First-principles data

Formula	Symmetry	System	Theory	Remark	Result
IrCuB	Fdd2	neutral Cu vacancy, periodic cell with 24 atoms	vdW-DF3-opt1	-	density of states within about 0.4 eV of the Fermi level 0.246 states/eV per atom
LaRu$_{2}$SiAs	I4mm	neutral Si vacancy, periodic cell with 25 atoms	HSE06	-	density of states within about 0.4 eV of the Fermi level 0.413 states/eV per atom
Sc$_{4}$ZrO	P-1	-	HSE06	-	density of states within about 0.4 eV of the Fermi level 0.764 states/eV per atom
VMoS$_{3}$Se	Cm	-	PBEsol	-	density of states within about 0.4 eV of the Fermi level 0.354 states/eV per atom; spin polarisation near the Fermi level -18.45 %; largest spin moment on one atom 0.609 μB
SrCa$_{3}$Ag$_{4}$	Pmm2	neutral Sr vacancy, periodic cell with 32 atoms	r2SCAN+SOC	-	density of states within about 0.4 eV of the Fermi level 0.522 states/eV per atom
La3Ir8In	Cm	Au substituting for Ir (site 2 of 4), 1 in 24	BEEF-vdW	-	density of states within about 0.4 eV of the Fermi level 0.874 states/eV per atom
tau-MnAl	-	Al-site Ge, sublattice concentration 1/16	HSE06	-	density of states within about 0.4 eV of the Fermi level 0.403 states/eV per atom; spin polarisation near the Fermi level -35.06 %; largest spin moment on one atom 3.957 μB
Y$_{10}$Sn$_{3}$As$_{3}$	P-62m	-	SOGGA11	-	density of states within about 0.4 eV of the Fermi level 0.725 states/eV per atom
Ag$_{2}$MnSnS$_{4}$	I-42m	Sn-site Al, sublattice concentration 1/4	HSE06	-	density of states within about 0.4 eV of the Fermi level 0.182 states/eV per atom; spin polarisation near the Fermi level 74.31 %; net spin moment of the cell 19 μB; largest spin moment on one atom 4.470 μB
Zr$_{3}$Co$_{2}$Cu$_{3}$	P31m	-	HSE06	-	density of states within about 0.4 eV of the Fermi level 0.649 states/eV per atom
ZrTi2N	Cmmm	neutral Zr vacancy, 36-atom cell	r2SCAN	-	density of states within about 0.4 eV of the Fermi level 0.643 states/eV per atom
Ag$_{2}$IrF$_{6}$	P-31m	-	PBEsol	-	density of states within about 0.4 eV of the Fermi level 0.617 states/eV per atom; spin polarisation near the Fermi level -46.47 %; largest spin moment on one atom 0.522 μB
LaCuCoP$_{2}$	I-4m2	La-site Lu, sublattice concentration 1/5	optB88-vdW	-	density of states within about 0.4 eV of the Fermi level 0.515 states/eV per atom
In$_{7}$As$_{3}$Sb$_{4}$	C2/m	-	rev-vdW-DF2	-	density of states within about 0.4 eV of the Fermi level 0.531 states/eV per atom
MnFe$_{2}$CoNi$_{8}$	P4/mmm	neutral Ni vacancy (site 1 of 3), periodic cell with 48 atoms	PBEsol	-	density of states within about 0.4 eV of the Fermi level 0.952 states/eV per atom; spin polarisation near the Fermi level -24.36 %; net spin moment of the cell 58.77 μB; largest spin moment on one atom 2.983 μB
Ti$_{2}$CrN$_{3}$	C2/m	Ti-site Bi (site 2 of 3), x_Bi = 8.33%	r2SCAN+rVV10	doubtful	density of states within about 0.4 eV of the Fermi level 0.360 states/eV per atom; spin polarisation near the Fermi level -20.54 %; net spin moment of the cell 9.436 μB; largest spin moment on one atom 2.291 μB